Simulation summary

| Formula | Symmetry | Method | Mean distance from Y to its 12 nearest neighbours [Å] | Mean distance from Lu to its 12 nearest neighbours [Å] |
|---|---|---|---|---|
| Co4LuYCa2Ge4 | C2/m, #12 | PBEsol | 2.871 | 2.854 |